Calculated properties

DFT (LDA) predicts that the tetragonal MoRh₂Zn (110) surface [P4/mmm] (3.9 Å thick layer) has a work function φ of 5.0 eV.

HISS gives the tetragonal Hf₂Au₃ (110) surface [I4/mmm] (9.8 Å thick layer) a work function φ of 4.5 eV.